DFT results

polar o-Hf0.5Zr0.5O2 with 6.25% of the cations replaced by Zn and 3.12% of the O sites left vacant as compensation, stress-free, single Hf15Zr15Zn2O62 special quasirandom structure, lowest-barrier path found without constraints for polarization reversal in 32 formula units by HSE06 on r2SCAN+rVV10 geometries => calculated bandgap (at the transition state) 5.38 eV
Si in No. 227, ordered Se-for-Si substitution (1 per 16 Si sites), neutral Si15Se supercell, space group F-43m, uniaxial tension along [111], all other stress components relaxed by DFT-r2SCAN => transverse strain along [1-10] at 1% tensile strain -0.3 %, transverse strain along [1-10] at 2.5% tensile strain -0.7 %, transverse strain along [1-10] at 3.1% tensile strain -0.8 %, transverse strain along [1-10] at 3.8% tensile strain -0.9 %, transverse strain along [1-10] at 4.1% tensile strain -1.0 %
perovskite SrTiO3 with 1 Ti replaced by Hf in a supercell of 4 formula units, (001) layer lattice-matched to SrMoO3 by in-plane strain, P1 symmetry by r2SCAN+rVV10 (remark: not checked against measurements; for one orientation of the dopants) => average distance from Sr to its bonded neighbors 2.744 angstrom, shortest bond distance involving strontium 2.561 angstrom, effective CN of Sr atoms 10.7, maximum strontium offset with respect to its site in the ideal structure 0.11 angstrom, average distance from Hf to its bonded neighbors 2.058 angstrom, shortest bond distance involving hafnium 2.042 angstrom
β-Si3N4(0001) with mixed NH2 (6.0 per nm²) and NH (6.0 per nm²) termination, reaction N-H* + N-SiH2I* → (N)2SiH2* + HI (later ligand exchange; following N-H* + SiH2I2 → N-SiH2I* + HI; the grafted Si is bonded to one NH of the surface), 1.50 nm² surface cell by rev-vdW-DF2//r2SCAN+rVV10 (remark: r2SCAN+rVV10 missed its lab check on barriers) => forward reaction barrier, E_a,fwd 0.80 eV, reverse activation barrier measured from the adsorbed final state 0.68 eV, overall energy barrier including desorption (largest rise from any state to a later one) 1.03 eV
Mn adatom on free-standing single-layer 1T-PtSe2 with a V_Pt monovacancy by HSE06+rVV10 on r2SCAN+rVV10 geometries (remark: the same calculation in r2SCAN+rVV10 missed its lab check; may not be converged; the atom pulls one of the sheet's from its place; a much deeper state that heals the lattice may be missing) => depth of the deepest binding site below the free-atom energy (positive if bound) 6.89 eV, energy at the global minimum site vs. adatom on the pristine sheet -5.14 eV
a-SiO2 with a surface OH coverage of 4.1 per nm², MoCl5 adsorbed on a full inhibitor layer of butanoic acid (bound by nPrCOOH + OH* → C4H7O2* + H2O; 3.4 per nm²), 1.45 nm² supercell by r2SCAN+rVV10 (remark: one patch of a glass that a learned potential made; the slab has a lower form) => d(Mo_mol···O_inh), shortest 2.24 angstrom, elevation of the precursor's Mo above the highest non-hydrogen atom of the undisturbed layer -1.9 angstrom, net Bader charge of the adsorbed molecule -0.07 e
bare RuAl(110), surface Ru atom (bonded to 6 Al and 4 Ru, and to Al of the adsorbate; level with the adsorbate-free surface's top heavy atom) beside reacted AlMe2Cl (split into C2H6Al (on Ru) and Cl (on Al and Ru)), coverage 1.00 per nm² by RPBE ΔSCF on r2SCAN+rVV10 geometries (remark: its lab check passed, but had no case like this; other products may be lower) => ruthenium 3d5/2 core-electron binding energy shift (ΔCEBE) from the same level in the substrate -0.03 eV
reaction NiCl* + H* → Ni* + HCl* on Ni-terminated δ-Ni2Si(100) (axes b < a < c) by harmonic transition-state theory on optB88-vdW//rev-vdW-DF2 (remark: the same calculation in rev-vdW-DF2 missed its lab check on barriers; the saddle is mainly another motion than the bond's breaking) => lg(k_f/s⁻¹) at 200 °C, site-normalised, unit coverages 1.0, lg(k_f/s⁻¹) at 300 °C, site-normalised, unit coverages 3.3, lg(k_f/s⁻¹) at 400 °C, site-normalised, unit coverages 4.9, log10 of the reverse rate constant in s⁻¹ at 300 °C, per site at unit coverages 11.9
gas-phase dissociative electron attachment e⁻ + SnH2(NHMe2) → SnH(NHMe2)⁻ (as loosely held pieces) + H by ωB97M-V//ωB97X-D3(BJ) (remark: not checked against measurements) => 0 K thermochemical limit for the reaction 2.25 eV
N on O's site in amorphous In-Ga-Zn oxide (In:Ga:Zn = 4:2:3), at an O site originally bonded to Ga at 1.85 Å, Zn at 1.87 Å, In at 2.14 Å by DFT-HSE06 (remark: a learned potential made the glass; not checked against measurements, and a related check on crystals missed; a single hole may be bound too weakly; one site in one model) => effective electron correlation energy (U) 0.16 eV
gas-phase reaction RhF → Rh + F by a collision-limit estimate on r2SCAN-D4//PBE0-D3(BJ) (remark: not checked against measurements; spin-orbit coupling is treated only roughly; a ground state's spin is unsure; the program warned about an electronic state) => log10 of an upper bound on the high-pressure rate constant in s⁻¹ at 200 °C -32.4, log10 of an upper bound on the high-pressure rate constant in s⁻¹ at 300 °C -24.1, log10 of an upper bound on the high-pressure rate constant in s⁻¹ at 400 °C -18.3
adsorbed SiH4 on Cu(111) by r2SCAN+rVV10//rev-vdW-DF2 (remark: the same calculation in rev-vdW-DF2 missed its lab check on binding energies) => harmonic-oscillator adsorption free energy at 10 Pa, 200 °C 0.42 eV, harmonic-oscillator adsorption free energy at 10 Pa, 300 °C 0.64 eV, harmonic-oscillator adsorption free energy at 10 Pa, 400 °C 0.86 eV
amorphous oxide of Ga and Zn in the atomic ratio 1:2, O atom (bonded to 1 Ga and 3 Zn at 1.84 to 2.20 Å), non-defective cell, melt-quench realization 1 by HSE06 on r2SCAN geometries (remark: such values missed their lab check; a learned potential made the glass; the sign means little, as η is near 1) => ¹⁷O quadrupolar coupling constant C_Q -3.50 MHz
Ge(100)-(2×1), with one H on each dimer atom, ordered monolayer of the alkyne C8H6 (Ge-H* + R-C≡CH → Ge-CH=CHR*, R = phenyl), 3.13 molecules per nm², 2 per cell by rev-vdW-DF2 (remark: this kind of calculation missed its lab check; such tilts were far too large) => average tail tilt angle from the surface normal 29 degrees
BF(NH3) + F channel of gas-phase BF2(NH3) dissociation by CCSD(T)//ωB97X-D3(BJ) (remark: not checked against measurements; a ligand is only loosely held, with no true bond) => bond cleavage energy at 0 K 5.43 eV
clean Mo(110), reaction Ru(EtCp)2 → C14H17Ru* + H* (by C-H scission; Ru(EtCp)2 = bis(ethylcyclopentadienyl)ruthenium) at a full inhibitor layer of bis(dimethylamino)dimethylsilane (bound by SiMe2(NMe2)2 → SiC6H17N2* + ½ H2; 2.0 per nm²), 1.54 nm² supercell by r2SCAN+rVV10 (remark: not checked against measurements; an unconfirmed saddle; the inhibitors move aside, over an unknown barrier) => transition-state energy relative to the separated reactants 0.33 eV, reaction barrier from the adsorbed state 1.12 eV, ΔE_TS = E_TS(with inhibitor) − E_TS(without inhibitor), best site on each surface 3.43 eV